Simulation summary

At the DFT-HSE06 level, a N_3≡Ge configuration, Ge substituting for the dangling-bond Ga, near the interface of SiO2 on the polar GaN faces (0.6 Å into the GaN from its (0001) gallium-face interface with SiO2 (interface 1)) (remark: one site in one model; this method missed its lab check) shows an Et − Ev (+1/0), GaN of 1.75 eV.
At the DFT-r2SCAN level, a missing nitrogen atom with 2 added hydrogen atoms near the GaN(0001)/Al2O3 interface (6.2 Å into the GaN from its (000-1) nitrogen-face interface with Al2O3 (interface 2)) (remark: one site in one model; the passivant doesn't stay bonded at the defect; the same calculation in HSE06 missed its lab check) shows an Et − Ev (+3/+1), GaN of 0.23 eV.